Calculated properties

Q: What does HSE06 hybrid DFT give for La on Zr's site in HfZrO4 [Pc] (polar orthorhombic phase, Hf and Zr in alternate (001) planes, charge +1, spin 1, about C1 symmetry, nucleus: Zr with 7 O at 2.02 to 2.28 Å, 7.23 Å from the atom with the most spin) (remark: a lower, rearranged state exists; the defect's images may have set the spin's place)?
A: The quadrupolar coupling constant of ⁹¹Zr is 35.2 MHz, the EFG asymmetry (Vxx − Vyy)/Vzz is 0.81, the integrated spin magnetization in the atom's Voronoi volume is -0.013 electrons, the s contribution to the site's PAW-sphere spin magnetisation is -0.003 electrons and the integrated d spin density inside the atomic PAW sphere is -0.010 electrons.